Simulation summary

HSE06 predicts that the (101) surface of Mg2Sc2Co (I4/mmm) (12.3 Å film) has a net magnetization of 0.1 Bohr magnetons per atom.

PBEsol predicts that a (001) film of VPt3 (about 9 Å thick ({0001} on the underlying hexagonal axes), with Ni for the outermost Pt) has a net magnetization of 0.1 Bohr magnetons per atom.